crystal; space group; system; theory; work function [eV]
Cu2GaAlTe4; I-4; (001) surface, ending in Cu (out of CuGa) over 2 Te; r²SCAN+rVV10; 5.58